a Mo vacancy near the interface of h-BN on monolayer MoS2 (distance 3.1 Å from interface 2 into the MoS2 monolayer, site bonded to 6 S atoms) was studied in HSE06+D3(BJ) (remark: one site in one model; shallow levels aren't counted; the carrier is trapped on other atoms nearby; a broken-symmetry spin state), where its stable charge with the Fermi level at the VBM of monolayer MoS2 equals 1 e and its stable charge with the Fermi level at the CBM of monolayer MoS2 equals -2 e.
an O dangling bond (backed by two Al) near the interface of amorphous Al2O3 on monolayer MoS2 (2.0 Å into the amorphous Al2O3 from interface 2) was studied in r²SCAN+rVV10 (remark: one site in one model; shallow levels aren't counted), where its stable charge with the Fermi level at the VBM of monolayer MoS2 equals 0.00 e and its stable charge with the Fermi level at the CBM of monolayer MoS2 equals -1 e.
a twofold-coordinated O with a dangling bond (bonded to two Hf) near the a-HfO2/monolayer-MoS2 interface (z = 1.2 Å into amorphous HfO2, with z = 0 at interface 1) was studied in TASK (remark: one site in one model; shallow levels aren't counted), where its stable charge with the Fermi level at the VBM of monolayer MoS2 equals 0.00 e and its stable charge with the Fermi level at the CBM of monolayer MoS2 equals -1 e.